According to harmonic transition-state theory on rev-vdW-DF2, HCOOH(a) → CHOH(a) + O(a) on the Mo(110) surface with a preadsorbed oxygen density of 10.7 atoms/nm² (1.12 nm² cell) (remark: this method missed its lab check on clean surfaces' barriers; the layer rearranges into a lower form than its reference; the layer has a lower arrangement that the search missed; the barrier may be far too high, as the path may not begin at the reactant's lowest pose; counts from the reactant's rearranged layer; the top may be too high, as its layer is in a higher form than the reactant's) has a 200 °C forward rate constant, log10(k/s⁻¹) of 0.5, a 300 °C forward rate constant, log10(k/s⁻¹) of 2.6 and a 400 °C forward rate constant, log10(k/s⁻¹) of 4.1.
According to harmonic transition-state theory on optB88-vdW//rev-vdW-DF2, the reaction CH2CHC* → CHCHC* + H* on Si-terminated C49-TiSi2(021) (axes a < c < b) (remark: the same calculation in rev-vdW-DF2 missed its lab check on barriers) has a 200 °C forward rate constant, log10(k/s⁻¹) of 3.7, a 300 °C forward rate constant, log10(k/s⁻¹) of 5.4, a 400 °C forward rate constant, log10(k/s⁻¹) of 6.5 and a common logarithm of the rate constant of the back reaction in s⁻¹ per site, at 300 °C and unit coverages of 2.7.
At the harmonic transition-state theory on rev-vdW-DF2 level, the reaction W(N(CH3)2)2* + H* → W(N(CH3)2)* + HN(CH3)2* on W(110) (remark: this method missed its lab check on barriers; no saddle was found on the path) shows a log10 of the forward rate coefficient in s⁻¹ per surface site at 200 °C, for unit coverages of the reactants of -9.6, a log10 of the forward rate coefficient in s⁻¹ per surface site at 300 °C, for unit coverages of the reactants of -5.4, a log10 of the forward rate coefficient in s⁻¹ per surface site at 400 °C, for unit coverages of the reactants of -2.4 and a common logarithm of the rate constant of the back reaction in s⁻¹ per site, at 300 °C and unit coverages of 9.0.
At the harmonic transition-state theory on RPBE//rev-vdW-DF2 level, RuCl(CO)$_3$* → RuCl(CO)$_2$* + CO* on Ru(0001) (remark: an earlier saddle may be higher) shows a 200 °C forward rate constant, log10(k/s⁻¹) of 11.3, a 300 °C forward rate constant, log10(k/s⁻¹) of 11.8, a 400 °C forward rate constant, log10(k/s⁻¹) of 12.2 and a common logarithm of the rate constant of the back reaction in s⁻¹ per site, at 300 °C and unit coverages of 9.7.
At the harmonic transition-state theory on RPBE//rev-vdW-DF2 level, the reaction Ti(NH2)CpCl2* → TiCpCl2* + NH2* on N/Ti-terminated TiN(100) shows a 200 °C forward rate constant, log10(k/s⁻¹) of 5.1, a 300 °C forward rate constant, log10(k/s⁻¹) of 6.4, a 400 °C forward rate constant, log10(k/s⁻¹) of 7.4 and a common logarithm of the rate constant of the back reaction in s⁻¹ per site, at 300 °C and unit coverages of 6.0.
At the harmonic transition-state theory on optB88-vdW//rev-vdW-DF2 level, the surface reaction CCHCHCCCHO* + O* ⟶ CCHCHCCCO* + OH* on the Rh(211) slab (remark: the same calculation in rev-vdW-DF2 missed its lab check on barriers) shows a log10 of the forward rate coefficient in s⁻¹ per surface site at 200 °C, for unit coverages of the reactants of 0.1, a log10 of the forward rate coefficient in s⁻¹ per surface site at 300 °C, for unit coverages of the reactants of 2.4, a log10 of the forward rate coefficient in s⁻¹ per surface site at 400 °C, for unit coverages of the reactants of 4.0 and a common logarithm of the rate constant of the back reaction in s⁻¹ per site, at 300 °C and unit coverages of 2.2.
According to harmonic transition-state theory on r2SCAN+rVV10//rev-vdW-DF2, splitting of CHCHCHCHCH* into CHCHCH* + C$_2$H$_2$* on the mixed nickel/silicon-terminated NiSi(111) surface (remark: the same calculation in rev-vdW-DF2 missed its lab check on barriers) has a 200 °C forward rate constant, log10(k/s⁻¹) of 3.9, a 300 °C forward rate constant, log10(k/s⁻¹) of 5.5, a 400 °C forward rate constant, log10(k/s⁻¹) of 6.7 and a common logarithm of the rate constant of the back reaction in s⁻¹ per site, at 300 °C and unit coverages of -1.7.
At the harmonic transition-state theory on rev-vdW-DF2 level, SiCl$_3$N(CH$_3$)$_2$(a) → N(CH$_3$)$_2$(a) + SiCl$_3$(a) at the Si-terminated NiSi$_2$(111) surface (remark: this method missed its lab check on barriers; only an estimate, as no saddle converged; further bonds break past the saddle) shows a 200 °C forward rate constant, log10(k/s⁻¹) of 4.2, a 300 °C forward rate constant, log10(k/s⁻¹) of 5.3, a 400 °C forward rate constant, log10(k/s⁻¹) of 6.2, a common logarithm of the rate constant of the back reaction in s⁻¹ per site, at 300 °C and unit coverages of -1.7 and a log10 of the reactive uptake coefficient per gas-surface collision at T = 300 °C of -7.2.